formula, symmetry, theory, result
orthorhombic Au2PtSr6, Pnnm, DFT-r2SCAN, partial DOS of Sr 4d states at EF per eV and Sr atom 0.33; partial DOS of Pt 5d states at EF per eV and Pt atom 0.031; partial DOS of Au 5d states at EF per eV and Au atom 0.010
monoclinic SnAuTe4, P2/m, r2SCAN+rVV10, partial DOS of Au 5d states at EF per eV and Au atom 0.17; partial DOS of Sn 5s states at EF per eV and Sn atom 0.21; partial DOS of Sn 5p states at EF per eV and Sn atom 0.085; partial DOS of Te 5s states at EF per eV and Te atom 0.019; partial DOS of Te 5p states at EF per eV and Te atom 0.41
hexagonal VTa, P63/mmc, DFT-r2SCAN, partial DOS of Ta 5d states at EF per eV and Ta atom 0.42; partial DOS of V 3d states at EF per eV and V atom 0.64
rhombohedral CdPd4Sc3, R-3m, DFT-r2SCAN, partial DOS of Sc 3d states at EF per eV and Sc atom 0.81; partial DOS of Pd 4d states at EF per eV and Pd atom 0.19; partial DOS of Cd 4d states at EF per eV and Cd atom 0.010
orthorhombic Bi2Au2Mg5, Cmce, DFT-r2SCAN, partial DOS of Au 5d states at EF per eV and Au atom 0.029; partial DOS of Bi 6s states at EF per eV and Bi atom 0.015; partial DOS of Bi 6p states at EF per eV and Bi atom 0.53
monoclinic Pd3YAs2, C2/m, DFT-r2SCAN, partial DOS of Y 4d states at EF per eV and Y atom 0.46; partial DOS of Pd 4d states at EF per eV and Pd atom 0.34; partial DOS of As 4s states at EF per eV and As atom 0.032; partial DOS of As 4p states at EF per eV and As atom 0.41
tetragonal Pt2Li3P, I41/amd, DFT-r2SCAN, partial DOS of Pt 5d states at EF per eV and Pt atom 0.16; partial DOS of P 3p states at EF per eV and P atom 0.48
orthorhombic Sn2ScY, Pmc21, DFT-r2SCAN, partial DOS of Y 4d states at EF per eV and Y atom 0.61; partial DOS of Sc 3d states at EF per eV and Sc atom 0.80; partial DOS of Sn 5s states at EF per eV and Sn atom 0.010; partial DOS of Sn 5p states at EF per eV and Sn atom 0.19
orthorhombic Ce2CsS6, Amm2, r2SCAN+rVV10, partial DOS of Ce 5d states at EF per eV and Ce atom 0.041; partial DOS of Ce 4f states at EF per eV and Ce atom 2.27; partial DOS of S 3p states at EF per eV and S atom 0.013
orthorhombic Ag4Sc3Ge4, Immm, DFT-r2SCAN, partial DOS of Sc 3d states at EF per eV and Sc atom 0.55; partial DOS of Ag 4d states at EF per eV and Ag atom 0.056; partial DOS of Ge 4s states at EF per eV and Ge atom 0.018; partial DOS of Ge 4p states at EF per eV and Ge atom 0.18
orthorhombic GaV3, Cmcm, DFT-r2SCAN, partial DOS of V 3d states at EF per eV and V atom 0.59; partial DOS of Ga 4s states at EF per eV and Ga atom 0.008; partial DOS of Ga 4p states at EF per eV and Ga atom 0.088
Sc2Pt3Cu2, C2/m, DFT-r2SCAN, partial DOS of Sc 3d states at EF per eV and Sc atom 0.49; partial DOS of Pt 5d states at EF per eV and Pt atom 0.21; partial DOS of Cu 3d states at EF per eV and Cu atom 0.11
Ba8Rh3Pt, R-3m, r2SCAN+rVV10, partial DOS of Ba 5d states at EF per eV and Ba atom 0.67; partial DOS of Rh 4d states at EF per eV and Rh atom 0.16; partial DOS of Pt 5d states at EF per eV and Pt atom 0.052
tetragonal Bi2InPd7, I4/mmm, DFT-r2SCAN, partial DOS of Pd 4d states at EF per eV and Pd atom 0.16; partial DOS of In 5s states at EF per eV and In atom 0.11; partial DOS of In 5p states at EF per eV and In atom 0.26; partial DOS of Bi 6s states at EF per eV and Bi atom 0.036; partial DOS of Bi 6p states at EF per eV and Bi atom 0.41
tetragonal Fe2Mn2VTaGe2, P-4m2, DFT-r2SCAN, partial DOS of Ta 5d states at EF per eV and Ta atom 0.72; partial DOS of V 3d states at EF per eV and V atom 0.42; partial DOS of Mn 3d states at EF per eV and Mn atom 0.54; partial DOS of Fe 3d states at EF per eV and Fe atom 0.79; partial DOS of Ge 4s states at EF per eV and Ge atom 0.039; partial DOS of Ge 4p states at EF per eV and Ge atom 0.063
orthorhombic Ga5Au4Y2, Fmmm, DFT-r2SCAN, partial DOS of Y 4d states at EF per eV and Y atom 0.45; partial DOS of Au 5d states at EF per eV and Au atom 0.083; partial DOS of Ga 4s states at EF per eV and Ga atom 0.085; partial DOS of Ga 4p states at EF per eV and Ga atom 0.24